With DFT-r2SCAN, we obtain for Mn at the Σ3 (112)[1-10] symmetric tilt grain boundary in fcc Cu (1.6 solute atoms per nm²) (remark: this method missed its lab check) a segregation energy from its most stable site in bulk Cu (negative if bound) (most stable site) of -0.15 eV.